DFT results

At the DFT (PBEsol) level, the band of the symmetric C-H stretch of CH3 bonded to Si (3 modes per cell) at the reacting site before the step O-SiMe3* + AlMe3 → O-AlMe2* + SiMe4 (earlier: SiMe3(NMe2) binds at O-H and loses NMe2 as HNMe2) on low-cristobalite SiO2(101) (single-silanol coverage: 4.9 nm⁻²) (in-plane cell area of 1.6 nm²) (remark: not checked against measurements; rough, from few k-points) shows a total in-plane IR intensity per cell (both components added) of 6.9 km/mol.